First-principles data

Task: estimate the PBE result for ZrTiSi4 (Pm).
Answer: volume 15.6 Å³ per atom

Task: estimate the PBE result for a (11-20)-oriented In3As2Sb surface (P3m1) (thickness t = 8.8 Å) (remark: doubtful: it includes the strain energy of another functional's geometry).
Answer: surface energy 0.39 J/m²

Task: estimate the PET-MAD-S 1.6 (machine-learned potential) result for RbLaS2 (R-3m).
Answer: energy of formation -2.24 eV per atom

Task: estimate the PBE result for a (11-20)-oriented CsLaNF surface (R3m) (thickness t = 5.8 Å).
Answer: surface energy 0.44 J/m²

Task: estimate the r2SCAN+D3(BJ) result for TaMoSe2Te2 (P3m1).
Answer: density of states within about 0.4 eV of the Fermi level 0.391 states/eV per atom

Q: What does MACE-MPA-0 (machine-learned potential) give for a (110)-oriented WMoN surface (I41md) (thickness t = 4.5 Å)?
A: The surface energy is 2.27 J/m².

Q: What does LDA give for a neutral Cl vacancy in K2PtCl4 (P4/mmm) (vs. pure elements, 28 atoms/cell) (remark: doubtful: it includes the strain energy of another functional's geometry)?
A: The defect formation energy is 3.39 eV.

Task: estimate the HSE06@PBE result for Au2O3 (Fdd2).
Answer: calculated smallest direct gap 2.780 eV

Q: What does PBE+D3 give for C substituting for N in willemite-II Si3N4 (I-43d) (6.25% C)?
A: The net spin moment of the cell is 0.999 μB and the largest spin moment on one atom is 0.346 μB.

Task: estimate the PBEsol result for cubic GaN.
Answer: calculated band gap 1.50 eV
In the lab, GaN (F-43m) shows a band gap of 3.23 eV (cubic, 300 K).

Q: What does r2SCAN+rVV10 give for a substitutional Bi impurity at the Te site in WMoS2Te2 (P-6m2) (1 out of 8) (remark: doubtful: it includes the strain energy of another functional's geometry)?
A: The substitution energy is 1.18 eV.

Task: estimate the PET-OMat-S (machine-learned potential) result for Pt2GeSi (Pmc21).
Answer: lowest optical phonon at the zone centre (negative if imaginary) -33.13 cm⁻¹

Q: What does PBE give for a (010)-oriented Ni2GeSi surface (Pmn21) (thickness t = 10.7 Å)?
A: The work function is 4.65 eV.

Task: estimate the PBE result for Pb substituting for In in Cu2InAlO4 (R-3m) (1 in 4).
Answer: lattice constant a 3.134 Å, lattice constant c 35.25 Å, mean distance from the doped site to its 6 nearest neighbours 2.283 Å and change in volume per atom 2.252 %

Q: What does PBEsol give for InGaAsSb (Pmn21)?
A: The volume is 28.2 Å³ per atom.

Q: What does PBEsol give for a (100)-oriented CeNi2GaAs surface (I4mm) (thickness t = 8.1 Å) (remark: doubtful)?
A: The density of states within about 0.2 eV of the Fermi level is 1.736 states/eV per atom.

Q: What does PBEsol give for the (100) surface of CoNi2Si6 (Immm) (7.6 Å film)?
A: The work function is 4.97 eV.

Q: What does WC give for a neutral O vacancy (next to 1 Ge) in MgGeFe4O8 (F-43m) (simulation box of 28 atoms)?
A: The density of states within about 0.4 eV of the Fermi level is 0.459 states/eV per atom, the spin polarisation near the Fermi level is -70.58 %, the net spin moment of the cell is 35.99 μB and the largest spin moment on one atom is 3.879 μB.

Q: What does AM05 give for Rb2SnClI5 (I4mm)?
A: The volume is 43.8 Å³ per atom.

Task: estimate the PBE0@PBE result for the (100) surface of PbSnSe2 (P4/nmm) (4.3 Å film).
Answer: calculated smallest direct gap 2.661 eV

Q: What does PBE give for a (100)-oriented Ti2SiGe surface (C2/m) (thickness t = 11.1 Å)?
A: The surface energy is 1.02 J/m².

Q: What does r2SCAN give for a neutral Ti vacancy (next to 6 C) in Ti4C3N (R-3m) (simulation box of 32 atoms)?
A: The density of states within about 0.4 eV of the Fermi level is 0.247 states/eV per atom.

Task: estimate the PBE result for a (100)-oriented Lu2Al2GeSi surface (Imm2) (thickness t = 7.9 Å).
Answer: density of states within about 0.2 eV of the Fermi level 0.433 states/eV per atom

Task: estimate the PBE result for a (0001)-oriented C40 HfSn2 surface (thickness t = 5.1 Å).
Answer: work function 3.86 eV